{"compound": "gas-phase dissociation As(NMe2)3 → As(NMe2)2 + NMe2", "method": "B2GP-PLYP-D3(BJ)//ωB97X-D3(BJ)", "remark": "not checked against measurements", "BDE at 0 K [eV]": 2.45}
{"compound": "single Cu adatom on Ta(110) with Pd in a quarter of its top layer", "method": "r²SCAN+rVV10", "remark": "this method missed its lab check on metal adatoms; the added element's arrangement is assumed", "energy change on adsorbing an isolated atom on the surface (negative if bound) [eV]": -3.843}